Computed values

* monoclinic ordered BiSbS1.5Te1.5 [No. 8], two-dimensional crystal, 1L nanosheet: PBE+D3(BJ) mean distance to the nearest neighbour 2.818 Å, height between the outermost atoms 7.272 Å, lattice constant a 4.124 Å, lattice constant b 7.133 Å
* hexagonal PdSe [No. 194], (10-10)-oriented surface, 13.3-Å-thick slab: PBEsol mean distance to the nearest neighbour 2.585 Å, distance between the film's outermost nuclei 11.96 Å, shortest distance between two atoms 2.572 Å
* Si2GeN4 [P21/m], (010) surface, 4.5 Å film: PBE mean distance to the nearest neighbour 1.707 Å, distance between the film's outermost nuclei 3.665 Å, shortest distance between two atoms 1.620 Å
* Hf2CuAl3 [Cm], (010) surface, 4.3 Å film: PBEsol mean distance to the nearest neighbour 2.673 Å, distance between the film's outermost nuclei 2.679 Å, shortest distance between two atoms 2.577 Å
* monoclinic Cr3Se4, (001)-oriented surface, 11.4-Å-thick slab: PBE mean distance to the nearest neighbour 2.465 Å, distance between the film's outermost nuclei 10.61 Å, shortest distance between two atoms 2.362 Å
* monoclinic Pd7Ga3 [No. 12], (010)-oriented surface, 4.1-Å-thick slab: PBE mean distance to the nearest neighbour 2.527 Å, distance between the film's outermost nuclei 2.865 Å, shortest distance between two atoms 2.498 Å
* orthorhombic Li9Bi2Sb [No. 71], (001)-oriented surface, 14.0-Å-thick slab: r2SCAN mean distance to the nearest neighbour 2.769 Å, distance between the film's outermost nuclei 11.92 Å, shortest distance between two atoms 2.677 Å
* tetragonal SrPd2Ge2 [No. 139], (100)-oriented surface, 6.5-Å-thick slab: PBEsol mean distance to the nearest neighbour 2.604 Å, distance between the film's outermost nuclei 4.497 Å, shortest distance between two atoms 2.413 Å
* orthorhombic RhTe2 [No. 58], (100)-oriented surface, 13.5-Å-thick slab: PBEsol mean distance to the nearest neighbour 2.584 Å, distance between the film's outermost nuclei 13.03 Å, shortest distance between two atoms 2.503 Å
* orthorhombic NiSi [No. 59], (010)-oriented surface, 11.4-Å-thick slab: PBEsol mean distance to the nearest neighbour 2.313 Å, distance between the film's outermost nuclei 9.773 Å, shortest distance between two atoms 2.258 Å
* SrCd2P2, (0001)-oriented film, ~15 Å thick, indexed on the ordered crystal's axes, outermost Cd replaced by Pb: PBE mean distance to the nearest neighbour 2.841 Å, height between the outermost atoms 13.76 Å, distance from a replaced site to the nearest atom of the rest of the film 2.873 Å
* RuO2 [P42/mnm], (001) surface, 7.8 Å film: PBE mean distance to the nearest neighbour 1.899 Å, distance between the film's outermost nuclei 6.074 Å, shortest distance between two atoms 1.845 Å
* rhombohedral ordered InAs0.6Sb0.4 [No. 160], (11-20)-oriented surface, 6.6-Å-thick slab: PBEsol mean distance to the nearest neighbour 2.670 Å, distance between the film's outermost nuclei 5.217 Å, shortest distance between two atoms 2.614 Å
* SnSiS2Te2 [Pm], sheet, 2 layers: PBE+D3(BJ) mean distance to the nearest neighbour 2.512 Å, height between the outermost atoms 9.535 Å, mean spacing of the layers 6.295 Å
* wurtzite ZnS [No. 186], (11-20)-oriented surface, 5.8-Å-thick slab: PBE mean distance to the nearest neighbour 2.292 Å, distance between the film's outermost nuclei 4.061 Å, shortest distance between two atoms 2.262 Å
* trigonal CaBe2As2 [No. 164], (11-20)-oriented surface, 9.5-Å-thick slab: LDA mean distance to the nearest neighbour 2.351 Å, distance between the film's outermost nuclei 7.808 Å, shortest distance between two atoms 2.163 Å
* rhombohedral InGaS3 [No. 155], (10-10)-oriented surface, 3.7-Å-thick slab: PBE mean distance to the nearest neighbour 2.394 Å, distance between the film's outermost nuclei 2.821 Å, shortest distance between two atoms 2.314 Å
* KAg3Se2 [C2/m], (100) surface, 7.5 Å film: PBE mean distance to the nearest neighbour 2.762 Å, distance between the film's outermost nuclei 5.629 Å, shortest distance between two atoms 2.608 Å
* cubic Mg3P2 [No. 224], (111)-oriented surface, 13.8-Å-thick slab: r2SCAN mean distance to the nearest neighbour 2.543 Å, distance between the film's outermost nuclei 11.38 Å, shortest distance between two atoms 2.448 Å
* orthorhombic ordered Sc0.6In0.4N [No. 71], (010)-oriented surface, 6.9-Å-thick slab: PBEsol mean distance to the nearest neighbour 2.229 Å, distance between the film's outermost nuclei 4.620 Å, shortest distance between two atoms 2.151 Å
* tetragonal Fe2CoPd [No. 123], (110)-oriented surface, 5.8-Å-thick slab: PBE mean distance to the nearest neighbour 2.464 Å, distance between the film's outermost nuclei 3.950 Å, shortest distance between two atoms 2.372 Å
* BiSeCl [Pnma], (001) surface, 7.8 Å film: PBE (remark: doubtful: this method may have relaxed the cell to another structure than the given one) mean distance to the nearest neighbour 2.806 Å, distance between the film's outermost nuclei 7.276 Å, shortest distance between two atoms 2.698 Å
* orthorhombic Au2O3 [No. 43], (010)-oriented surface, 12.8-Å-thick slab: r2SCAN mean distance to the nearest neighbour 1.978 Å, distance between the film's outermost nuclei 11.66 Å, shortest distance between two atoms 1.948 Å
* monoclinic MgSn2O3 [No. 12], two-dimensional crystal, 1L nanosheet: PBE+D3(BJ) mean distance to the nearest neighbour 2.066 Å, height between the outermost atoms 2.445 Å, lattice constant a 5.494 Å, lattice constant b 16.36 Å
* cubic Ta [No. 229], (110)-oriented surface, 9.3-Å-thick slab: PBEsol mean distance to the nearest neighbour 2.761 Å, distance between the film's outermost nuclei 6.761 Å, shortest distance between two atoms 2.761 Å
* tetragonal Fe2As [No. 129], (100)-oriented surface, 7.3-Å-thick slab: PBE mean distance to the nearest neighbour 2.408 Å, distance between the film's outermost nuclei 6.401 Å, shortest distance between two atoms 2.383 Å
* monoclinic MgSiO3 [No. 12], (100)-oriented surface, 6.2-Å-thick slab: PBEsol mean distance to the nearest neighbour 1.717 Å, distance between the film's outermost nuclei 5.801 Å, shortest distance between two atoms 1.630 Å
* monoclinic ordered GaTe0.25Se0.75 [No. 8], two-dimensional crystal, 1L nanosheet: r2SCAN+D3(BJ) mean distance to the nearest neighbour 2.469 Å, height between the outermost atoms 4.935 Å, lattice constant a 3.839 Å, lattice constant b 6.623 Å
* SrSnP, (100) film, about 9 Å thick (on the ordered crystal's own axes), with Al for the outermost Sn: PBEsol mean distance to the nearest neighbour 2.556 Å, height between the outermost atoms 6.245 Å, distance from a replaced site to the nearest atom of the rest of the film 2.228 Å
* rhombohedral AuCu3OS [No. 160], (11-20)-oriented surface, 9.8-Å-thick slab: PBE mean distance to the nearest neighbour 2.005 Å, distance between the film's outermost nuclei 7.347 Å, shortest distance between two atoms 1.889 Å
* monoclinic ordered Sc0.5In0.5N [No. 12], (100)-oriented surface, 6.8-Å-thick slab: LDA mean distance to the nearest neighbour 2.202 Å, distance between the film's outermost nuclei 4.548 Å, shortest distance between two atoms 2.108 Å
* CrB-type CaSi, (001)-oriented surface, 5.8-Å-thick slab: PBEsol mean distance to the nearest neighbour 2.726 Å, distance between the film's outermost nuclei 4.135 Å, shortest distance between two atoms 2.366 Å